Q: What does r2SCAN meta-GGA give for Y$_2$SiMoO$_8$ (space group No. 82)?
A: The effective mass of electrons is 2.70 mₑ.

Q: What does HSE06 hybrid DFT give for Nb3VGa2C2 (space group P3m1)?
A: The density of states N(E) averaged over approximately E$_F$ ± 0.2 eV is 0.382 states/eV per atom.

Task: estimate the HSE06 hybrid DFT result for V3Mo2 (space group Fmmm).
Answer: mean atomic volume 13.9 Å³/atom

Q: What does DFT (PBEsol) give for SrKAs (space group No. 216)?
A: The elastic stiffness c44 is 10.93 GPa, the Poisson's ratio ν$_H$ in the Hill approximation is 0.284, the isotropic aggregate V$_P$ is 3.762 km/s, the polycrystalline transverse sound velocity is 2.066 km/s and the θ$_D$ from the mean sound velocity is 209.5 K.

Q: What does r2SCAN meta-GGA give for GaNbF$_6$ (space group No. 149) (remark: doubtful: it relaxed to a cell whose proportions differ from the given one's by over 8%)?
A: The effective mass of electrons is 5.27 mₑ.

Q: What does r2SCAN+SOC give for ordered Mg$_3$In$_{0.5}$Al$_{0.5}$ (space group No. 123) (remark: doubtful: the k-mesh, or the interpolation on it, may be too coarse)?
A: The density of states N(E) averaged over approximately E$_F$ ± 0.2 eV is 0.368 states/eV per atom.

Task: estimate the r2SCAN+rVV10 result for BSi$_2$As (space group No. 122) ((001) in-plane biaxial strain of +1.5%, no out-of-plane cell relaxation).
Answer: theoretical minimum direct band gap 0.254 eV

Q: What does HISS give for Ag$_4$Pt$_3$Pd (space group No. 21)?
A: The density of states N(E) averaged over approximately E$_F$ ± 0.4 eV is 0.372 states/eV per atom and the formation energy referenced to the I41/amd phases of PdAg and PtAg is -1.736 meV per atom.

Task: estimate the DFT (PBEsol) result for CoPt3Al4 (space group R3) (at 4.5 GPa).
Answer: density of states N(E) averaged over approximately E$_F$ ± 0.2 eV 0.592 states/eV per atom

Task: estimate the DFT (PBEsol) result for CuAu-ordered silver indium selenide (space group No. 115).
Answer: lowest optical phonon frequency at Γ (imaginary shown as negative) 32.14 cm⁻¹

Q: What does DFT (PBEsol) give for RbLuSe2 (space group R-3m)?
A: The enthalpy of formation is -1.68 eV/atom.

Task: estimate the HSE06 hybrid DFT result for AlRh$_2$Cd (space group No. 225).
Answer: theoretical VBM–CBM gap 0.00 eV

Task: estimate the r2SCAN+rVV10 result for In$_2$AgAsS$_2$ (space group No. 119) (under 2 GPa).
Answer: mean atomic volume 24.8 Å³/atom

Task: estimate the PET-OMat-S (machine-learned potential) result for PtCoO2 (space group R-3m) (-1.5% biaxial strain in the (10-10) plane).
Answer: mean atomic volume 10.3 Å³/atom

Task: estimate the DFT (PBEsol) result for BeGeN$_2$ (space group No. 122).
Answer: hole effective mass (harmonic mean over directions) 0.512 mₑ, shear modulus (VRH average) 142.9 GPa, VRH Young's modulus 347.9 GPa, elastic stiffness c11 318.8 GPa and elastic stiffness c12 145.0 GPa

Q: What does HSEsol+SOC give for Ni$_2$Y$_2$Te (space group No. 187) ((0001) in-plane biaxial strain of +2%, no out-of-plane cell relaxation)?
A: The density of states N(E) averaged over approximately E$_F$ ± 0.2 eV is 0.625 states/eV per atom, the strain energy E$_s$ is 8.684 meV per atom and the ⟨σ$_∥$⟩ (tension positive) is 3.448 GPa.

Q: What does PET-OMat-S (machine-learned potential) give for TaTlK$_2$Se$_4$ (space group No. 121) (ε$_{biax}$ = -2.4% in the (001) plane)?
A: The strain energy E$_s$ is 4.472 meV per atom and the ⟨σ$_∥$⟩ (tension positive) is -0.926 GPa.

Task: estimate the DFT-LDA result for LuInS2 (space group P63/mmc) (on the lattice of ScInS2).
Answer: theoretical VBM–CBM gap 0.39 eV

Task: estimate the PET-MAD-S 1.6 (machine-learned potential) result for ZnRuZr$_2$ (space group No. 123).
Answer: lowest optical phonon frequency at Γ (imaginary shown as negative) 96.24 cm⁻¹

Q: What does DFT (PBEsol) give for InPt$_2$Ti (space group No. 123)?
A: The enthalpy of formation is -0.69 eV/atom.

Task: estimate the DFT (PBEsol) result for HfZr3P2 (space group I4mm).
Answer: basal-plane ρλ 12.03 10⁻¹⁶ Ω m², ρλ along the c-axis 18.82 10⁻¹⁶ Ω m², Poisson's ratio ν$_H$ in the Hill approximation 0.304, isotropic aggregate V$_P$ 5.451 km/s, polycrystalline transverse sound velocity 2.891 km/s and θ$_D$ from the mean sound velocity 368.9 K

Task: estimate the DFT-LDA result for Al$_4$N$_2$PAs (space group No. 160).
Answer: theoretical VBM–CBM gap 0.00 eV

Q: What does PBEsol+DMFT give for Pt$_2$TiS$_3$Se$_3$ (space group No. 8) (ε$_{biax}$ = -1.5% in the (001) plane)?
A: The maximum long-time d-shell magnetic moment in the paramagnetic phase is 0.039 μ_B and the largest instantaneous d-shell magnetic moment is 1.478 μ_B.

Task: estimate the r2SCAN meta-GGA result for AlCdSbSe (space group No. 160) (ε$_{biax}$ = -1% in the (0001) plane).
Answer: theoretical VBM–CBM gap 0.88 eV

Q: What does r2SCAN meta-GGA give for SnCa$_6$O$_8$ (space group No. 225)?
A: The enthalpy of formation is -2.98 eV/atom.

Q: What does optB88-vdW give for IrCoAl2 (space group Fm-3m) (on the lattice of IrRhAl2)?
A: The theoretical VBM–CBM gap is 0.00 eV.

Q: What does MACE-MPA-0 (machine-learned potential) give for InCaSrNaBr$_6$ (space group No. 146)?
A: The lowest optical phonon frequency at Γ (imaginary shown as negative) is 39.21 cm⁻¹.

Task: estimate the WC result for ZrBaSb$_2$O$_8$ (space group No. 164).
Answer: theoretical VBM–CBM gap 2.64 eV

Task: estimate the r2SCAN meta-GGA result for Zn$_2$Cd$_3$S$_3$Se$_2$ (space group No. 160).
Answer: lowest optical phonon frequency at Γ (imaginary shown as negative) 28.81 cm⁻¹, mean electronic dielectric constant ε$_∞$ 5.880 and static refractive index n(0) averaged over directions 2.425

Task: estimate the WC result for Ga$_5$ZnLu (space group No. 123).
Answer: density of states N(E) averaged over approximately E$_F$ ± 0.2 eV 0.304 states/eV per atom

Q: What does DFT-LDA give for GaIn$_2$As$_2$Sb (space group No. 1)?
A: The theoretical VBM–CBM gap is 0.00 eV.

Task: estimate the DFT-LDA result for HfK$_2$TeO$_6$ (space group No. 225) (uniaxial strain ε = +1.2% along [001]).
Answer: theoretical minimum direct band gap 2.347 eV